Q: What does DFT-r2SCAN give for an O atom (bonded to 3 In and 1 Ga; 3.24 Å from the defect) at an O vacancy (charge 0; the missing O was bonded to 2 In and 2 Ga; nearest metals In at 1.7 Å, Ga at 1.7 Å, In at 2.1 Å, Ga at 2.9 Å and Ga at 3.6 Å) in amorphous In-Ga oxide (In:Ga = 2:1) (remark: such values missed their lab check; a learned potential made the glass; includes a lasting rearrangement of the glass)?
A: The oxygen-17 quadrupolar coupling C_Q is -2.59 MHz and the electric field gradient asymmetry parameter is 0.46.

Task: estimate the r2SCAN+rVV10 result for the oxygen vacancy with an added hydrogen atom near the interface of amorphous Al2O3 deposited on monolayer MoS2 (1.5 Å deep in a-Al2O3, measured from interface 1) (remark: one site in one model; the passivant doesn't stay bonded at the defect; its depth differs with its charge; this method missed its lab check).
Answer: d(O-H), q = +3 0.972 angstrom, harmonic O-H stretch wavenumber, charge state +3 3565 cm⁻¹, anharmonic ν(O-H), q = +3 3313 cm⁻¹, harmonic ω(O-D) at charge state +3 2595 cm⁻¹ and anharmonic O-D stretch wavenumber at charge state +3 2462 cm⁻¹

Task: estimate the optB88-vdW on rev-vdW-DF2 geometries result for an ordered monolayer of the carboxylic acid C7H5F9O2 (R-COOH → RCOO* + ½ H2, R = 1H,1H,2H,2H-perfluorohexyl) on adsorbate-free Ni(111) surface (packing density 2.75 molecules/nm², 1 per supercell) (remark: not checked against measurements).
Answer: per-molecule reaction energy ΔEr (from the uncoated surface and gaseous reactant, ΔEr < 0 favorable) -1.52 eV

Q: What does HISS give for an As dangling bond (backed by two Ga) with added F near the interface of Al2O3 on As-terminated GaAs(001) (0.7 Å into the GaAs from interface 1, the upper As-terminated (001) face of GaAs against Al2O3) (remark: one site in one model; shallow levels aren't counted; a lower structure may be missing; the passivant doesn't stay bonded at the defect; the defect moves or rebonds away from this site)?
A: The equilibrium defect charge state across the full band gap of GaAs is 0.00 e.

Task: estimate the ωB97M-V/SMD//B3LYP-D4 result for the aqueous cleavage of the Si-O bond of SiH(OSiH3)2-OSiH3 (a cluster model of hydrogen silsesquioxane) by HF2⁻ (3 further explicit waters, etchant at 1 mol/L, associative path) (remark: this method missed its lab check).
Answer: ΔE_elec of the reactant complex vs. separated reactants -26.6 kJ/mol, electronic energy of intermediate 1 (adduct) referenced to the infinitely separated reactants -38.7 kJ/mol, electronic energy of TS2 (2 H transfers) relative to the separated reactants -16.1 kJ/mol, ΔE_elec of INT2 (adduct) vs. separated reactants -32.5 kJ/mol, electronic energy of adduct INT3 minus the sum of the electronic energies of the isolated reactants -31.4 kJ/mol and electronic energy ΔE of the third TS (rupture of the Si–O bond) measured from the isolated reactants -27.3 kJ/mol

Task: estimate the DFT-PBEsol result for Mg diffusion along the Σ5 (310)[001] symmetric tilt grain boundary in bcc Mo (remark: the same calculation in r2SCAN missed its lab check).
Answer: ΔE_sub of Mg relative to the most stable Mg state there 0.00 eV, E(Mg_Mo + V_Mo pair) − E(most stable Mg state there) 1.10 eV and Mg interstitial(cy) energy relative to the Mg ground-state configuration there 1.90 eV

Q: What does optB88-vdW on rev-vdW-DF2 geometries give for an ordered monolayer of the amine C8H19N (R-NH2 → RNH2*, R = octyl) on adsorbate-free Cu(110) surface (packing density 5.58 molecules/nm², 1 per supercell) (remark: this kind of calculation missed its lab check; such changes were mostly too negative; noisy by about 0.05 eV; a thicker slab binds a little more weakly)?
A: The Φ_coated − Φ_uncoated is -2.64 eV.

Task: estimate the DFT-PBEsol result for B diffusion along the coincidence interface of Cu(111) with bcc Ta(110) (coincidence lattice with 14:10 surface cells, θ = 10.2°, ε(Ta) = 3.1%, -2.7%) (remark: the same calculation in r2SCAN missed its lab check; an idealized interface).
Answer: segregation energy relative to the most stable site in bulk Cu (negative = favourable) -1.79 eV

Q: What does r2SCAN+rVV10 give for the reaction Si-Si + CH3OH → Si-OCH3 + H-Si of one molecule with one Si-Si bond in H12Si108 model of a-Si:H with 10% H (at one 2.43 Å bond picked for a low product, with the attacked Si bonded to 4 Si, and the leaving Si to 4 Si at angles of 62°, 91° and 119° to the bond, at the transition state) (remark: a learned potential made the glass; other bonds change too; a higher saddle may lie on the way)?
A: The net charge on the attacked Si by Bader partitioning is -0.20 e, the q_Bader(leaving Si) is 0.03 e, the net Bader charge on the reacting molecule's O is -1.32 e and the Bader effective charge of the H atom that undergoes transfer is 0.02 e.

Q: What does PBE0-D3(BJ)//ωB97X-D3(BJ) give for the gas-phase ligand-exchange reaction MoO2Cl2 + GeH4 → MoH(O)2Cl + GeH3Cl (remark: not checked against measurements)?
A: The ΔH‡(298 K) relative to separated reactants on the singlet surface is 112.8 kJ/mol.

Q: What does DFT-HSE06 give for a Ga dangling bond (backed by three As) with added OH near the interface of HfO2 on GaAs(110) (depth 0.9 Å in GaAs, interface 2 = lower (110) GaAs face meeting HfO2) (remark: one site in one model; shallow levels aren't counted; a lower structure may be missing; the passivant also bonds to other atoms)?
A: The equilibrium defect charge state across the full band gap of GaAs is 0.00 e.

Q: What does PBE0-D3(BJ)/SMD//B3LYP-D4 give for the attack of HF2⁻, accompanied by NH4⁺, that cleaves the Si–N bond of Si(CH2SiH3)(OH)2-NHSiH3 (a molecular model of SiCN) in water (3 more waters included explicitly, 1 mol dm⁻³ etchant with its components already associated, proceeds associatively) (remark: this method missed its lab check; the change with temperature is unreliable; ωB97M-V's Si-N barriers are far below those from measured etch rates)?
A: The log10 of the Eyring rate constant per bond (s⁻¹) at 80 °C and 1 M preassociated etchant is 1.9.